Calculated properties

| crystal | symmetry | system | method | remark | result |
|---|---|---|---|---|---|
| interstitial O2 molecule in amorphous In-Ga-Zn oxide (In:Ga:Zn = 3:1:1) | - | at a site beside a void where it rests at charge 0 as a triplet O2 molecule, with O bonded to no metal, and O bonded to no metal, Fermi level at the conduction band minimum, against O2 gas | HSE | a learned potential made the glass; not checked against measurements, and a related check on crystals missed; without dispersion; one site in one model | E_f (q = 0) 1.23 eV |
| H-covered Si(001)-2×1 | - | reaction SnCl4(g) + H* → SnCl3* + HCl(g) (exchange with a surface group; the two bonds swap partners) at a surface Si atom, 2.36 nm² cell | ωB97M-V//r2SCAN+rVV10 | not checked against measurements; a higher saddle may lie on the way; other bonds change too | activation energy with respect to the adsorbed reactant 1.34 eV; E_TS relative to separated reactants 0.86 eV; barrier for the back reaction of the adsorbed products 1.51 eV; energetic span of the reaction path, desorption included (largest rise from any state to a later one) 1.34 eV |
| gas-phase dissociation InF3(SMe2)⁺ (in loosely held pieces) → InF3 + Me2S⁺ | - | - | ωB97M-V//ωB97X-D3(BJ) | not checked against measurements | energy change on dissociation at 0 K 0.49 eV |
| the aqueous cleavage of the Si-N bond of Si(NH2)-NH at a corner of the cage Si4(NH)6, whose other corners bear H (a cluster model of silicon nitride) by HF2⁻ | - | 3 further explicit waters, etchant at 1 mol/L, associative path | ωB97M-V/SMD//B3LYP-D4 | this method missed its lab check; in ωB97M-V/SMD it lies below a neighboring minimum, so is no barrier from that side | G_rel(TS2) at 25 °C (Si–N bond rupture, isolated reactants = 0) -15.9 kJ mol⁻¹ |
| amorphous InGaZnO4 | - | O atom (bonded to 1 In, 1 Ga and 1 Zn; to 3 In, 1 Ga and 1 Zn without the defect; 2.39 Å from the defect) at an O vacancy (charge +2; the missing O was bonded to 2 In and 1 Zn; nearest metals Zn at 2.1 Å, In at 2.2 Å, In at 2.4 Å, Ga at 3.1 Å and Ga at 3.4 Å) | r²SCAN | such values missed their lab check; a learned potential made the glass | ¹⁷O C_Q 3.12 MHz; EFG asymmetry parameter η 0.69 |
| Ru_4/β-Mo2N(001) (bare surface) | - | unreacted with the surface | RPBE | the same calculation in r2SCAN+rVV10 missed its lab check; rests on an intact structure that is metastable against reacting with the surface | energy of the heaped or upright form less the flat-lying form 0.38 eV |
| a free-standing (11-20) film of 6 cation layers cut from α (corundum, R-3c) Al2O3 | - | indexed on a 4.8 × 4.8 × 13.0 Å cell, with 2 × (O replaced by NH) on each face per 36 Å² cell | one-shot HSE06 on r2SCAN+rVV10 orbitals and geometries | not checked against measurements; sensitive to the arrangement of H | ionisation energy change ΔIE from the bare film (bulk band-edge reference, two-face average) -2.19 eV |
| Ba-alloyed SrTiO3 perovskite with 1 Ba on the Sr sublattice per 4 formula units | - | (001) film at +1% biaxial strain, space group Pmm2, pseudocubic axes a ≤ b | r2SCAN+rVV10 | not checked against measurements; for one orientation of the dopants; omits the quantum motion that keeps real SrTiO3 non-polar; includes local shifts around the defects | average Ti polar off-centering along a 0.098 Å; average polar displacement of Ti along b 0.098 Å; average polar displacement of Ti along c 0.000 Å |
| one Pb atom on defect-free freestanding single-layer GaSe | - | - | rev-vdW-DF2 on r2SCAN+rVV10 geometries | not checked against measurements; the top is a crossing of two electronic states | through-plane migration barrier across the sheet from the landing site 1.65 eV |
| bare Mo(110) | - | Cl atom (bonded to 3 Mo of the surface; one of 3 alike) of reacted MoOCl4 (split into ClMoO (on Mo) and 3 × Cl (on Mo)), coverage 0.89 per nm² | r2SCAN ΔSCF on r2SCAN+rVV10 geometries | its lab check passed, but had no case like this; other products may be lower | Cl 2p3/2 core-level binding energy (CLBE, Fermi-level reference, aligned to one measured peak) 199.32 eV |
| pristine rutile TiO2(110) after substitution of 2 Br for each of 5.2 O/nm² | - | 1.15 nm² cell | r2SCAN+rVV10 | a rebuilt layer, which a real surface needn't reach; sensitive to the slab's thickness | mean q_Bader(Ti) before modification, lifted surface Ti bonded to 3 added Br atoms 2.34 e; mean Bader charge of lifted surface Ti bonded to 3 Br from the added atoms, after modification 1.99 e; average length on the unmodified surface of the back bonds to O that stay intact, for surface Ti later lifted and bonded to 3 added Br 2.026 Å; mean interatomic distance r(Ti–O) in the modified structure for intact back bonds of outward-displaced surface Ti coordinated by 3 added Br 1.765 Å |
| step Nb(CH3O)2* + H* → Nb(CH3O)* + CH3OH* on NbSi2(10-12) with Si termination | - | - | optB88-vdW//rev-vdW-DF2 | this method puts whole depositions too far uphill | reaction energy relative to isolated adsorbed species, without coadsorbate interactions 1.03 eV |
| TiN(100) (clean surface) | - | reaction C6H18NSi2* + H2 → SiMe3(NHSiMe3) + H* at a full inhibitor layer of hexamethyldisilazane (bound by SiMe3(NHSiMe3) → Si2C6H18N* + ½ H2; 1.7 per nm²), 1.78 nm² cell | optB88-vdW//r2SCAN+rVV10 | r2SCAN+rVV10 missed its lab check on layers' densities and losses | energy barrier with respect to the adsorbed state 0.54 eV; E_TS relative to the separated reactants 0.46 eV; reaction energy with the products still adsorbed, referenced to the separated reactants -0.03 eV; reaction energy between isolated reactants and isolated products 1.64 eV; byproduct desorption energy, E_des 1.67 eV |
| bond scission in adsorbed SiCl2I2 yielding SiCl2I* + I* on the Si/Ti-terminated (131) plane of the C54 polymorph of TiSi2 (Miller indices for a < b < c) | - | - | r2SCAN+rVV10//rev-vdW-DF2 | the same calculation in rev-vdW-DF2 missed its lab check; an adsorbate has partly split; it probably has a faster way to split | activation energy from the adsorbed reactant 0.00 eV |
| Al2Ru2LaB | P4/mmm | r2SCAN structure | r2SCAN + SOC + Boltzmann transport with a constant relaxation time | the same calculation in r2SCAN missed its lab check on Hall coefficients for a constant mean free path | low-field Hall coefficient R_0 for H ∥ a at T = 295 K 8.23 ×10⁻¹⁰ m³/C; ordinary part of the weak-field Hall coefficient at 295 K for H//c (R_H < 0 if electron-like) 2.71 ×10⁻¹⁰ m³/C; ordinary ⟨R_H⟩ (295 K, B → 0, orientation average) 6.39 ×10⁻¹⁰ m³/C |
| a-InGaZnO (In:Ga:Zn = 4:2:3) | - | Zn atom (bonded to 5 O; 2.36 Å from the defect) at interstitial H (charge -1; as a hydroxyl; nearest metals Zn at 2.4 Å, In at 2.6 Å, In at 2.6 Å, In at 3.0 Å and In at 3.0 Å) | r²SCAN | not checked against measurements; a learned potential made the glass; it may ionize in a larger cell; metals trap two of the electrons, and in HSE06 such forms are almost never as stable as charge +1; includes a lasting rearrangement of the glass; without the cell's charged background, about 0.2 eV higher per unit of positive charge; with the core hole its sign may differ | initial-state contribution to the Zn 1s binding energy shift from the average over Zn atoms in the defect-free film 0.14 eV; Zn 1s binding energy shift without final-state effects, relative to the same atom in the absence of the defect 0.05 eV |
| HCN/ε-TaN(10-11) (N-terminated surface) | - | - | detailed balance with unit sticking on optB88-vdW//rev-vdW-DF2 | the same calculation in rev-vdW-DF2 missed its lab check on binding energies | log10(k_des/s⁻¹) at 200 °C -16.8; log10(k_des/s⁻¹) at 300 °C -10.9; log10(k_des/s⁻¹) at 400 °C -6.7 |
| a-HfO2 functionalized with OH at 6.7 groups/nm² | - | surface O atom (bonded to 2 H and Hf; donating an H bond to O; 1.1 Å below the adsorbate-free surface's top heavy atom) beside intact adsorbed TaCl5, coverage 0.84 per nm² | r2SCAN ΔSCF on r2SCAN+rVV10 geometries | its lab check passed, but had no case like this; one small patch, and a learned potential made the glass; a bond of the surface opens | binding energy E_b of the oxygen 1s level with respect to the vacuum level of the surface without adsorbates (calibrated to one measured line) 538.08 eV; O 1s chemical shift referenced to the substrate's own O 1s line 3.73 eV; initial-state contribution to the substrate-referenced oxygen 1s binding-energy shift 2.10 eV; O 1s core-level shift from the substrate line (final-state part only) 1.63 eV |
| SbCl2(NH3) + Cl⁺ + 2e⁻ channel in the electron ionization of gas-phase SbCl3(NH3) | - | - | CCSD(T)//ωB97X-D3(BJ) | not checked against measurements | minimum energy thermochemically required for the reaction at 0 K 16.35 eV |
| reaction Mo((CH3)3CN)(N(CH3)2)2* → Mo((CH3)3CN)(N(CH3)2)* + N(CH3)2* on Si-terminated tetragonal MoSi2(112) | - | - | rev-vdW-DF2 | the barrier may be too low, as DFT didn't follow the whole path | r(Mo···N) of the scissile bond in the transition structure 3.03 Å; imaginary frequency of the transition state (magnitude, rigid slab) 22 cm^-1; q_Bader(ads) at the TS -0.89 e; ZPVE correction to the forward barrier height -0.05 eV |
| O2 adsorbed on Ir(111) precovered with 9.7 O per nm² | - | 1.03 nm² cell | r2SCAN+rVV10//rev-vdW-DF2 | the same calculation in rev-vdW-DF2 missed its lab check on clean surfaces; the layer rearranges into a higher form than its reference, and a lower one may exist; the search may have missed a lower arrangement of the layer | ΔE_ads (negative for stable adsorption) -0.48 eV; adsorption energy relative to that on the clean surface (positive = destabilized) 1.07 eV |
| the gas-phase dissociative electron attachment e⁻ + OsO3 → OsO2 + O⁻ | - | - | PBE0-D3(BJ)//ωB97X-D3(BJ) | not checked against measurements | minimum energy thermochemically required for the reaction at 0 K 4.64 eV |
| hydrogen loss from adsorbed Si3H8 (Si3H8* → SiH3SiH2SiH2* + H*) on the Ni/Si-terminated NiSi(010) slab with bulk axes b < a < c | - | - | optB88-vdW//rev-vdW-DF2 | the same calculation in rev-vdW-DF2 missed its lab check; the barrier may be too low, as DFT didn't follow the whole path | saddle-point energy with respect to the gaseous reactant -1.23 eV |
| formation of cyclo[CH2CH2CH2CH2CH]* and H* from cyclo[CH2CH2CH2CH2CH2]* on the W(110) facet | - | - | RPBE//rev-vdW-DF2 | the reactant is unbound in this method, so this means little | activation energy from the adsorbed reactant 0.73 eV |